Simulation summary

When an Y-for-Si substitution (YSi) in 3C-carborundum (defect charge +1, spin moment 2 μB, phonon-electron scattering not included) is calculated with r2SCAN + T-matrix and Boltzmann transport (remark: this method missed its lab check on dopants that give free carriers; the defect's scattering is probably a little low; leaves out scattering by the defect's spin or reorientation; may not be converged in the phonon mesh), the defect density required to reduce the lattice thermal conductivity by 10% at 300 K is 1.7e+18 per cm³ and the defect density required to reduce the lattice thermal conductivity by 50% at 300 K is 3.8e+19 per cm³.